Calculated properties

Compound	Space group	Theory	Remark	Calculated minimum vertical gap between the valence and conduction bands [eV]	Calculated band gap including spin-orbit coupling [eV]
potassium samarium telluride (KSmTe2)	R-3m	HSE06	4f levels left out	2.84	1.64